Computed values

compound & symmetry & system & method & remark & ²⁵Mg isotropic hyperfine coupling constant [MHz] & b(²⁵Mg) = (A∥ − a)/2 [MHz] \\
\hline
MgO & Fm-3m & Pd on Mg's site, charge -1, spin 1/2, about D4h symmetry, nucleus: Mg with 6 O at 2.09 to 2.13 Å, 2.95 Å from the atom with the most spin, mean of 4 alike & DD-PBE0 on HSE06 geometries & the isotropic part lacks core polarization & 0.51 & -0.14 \\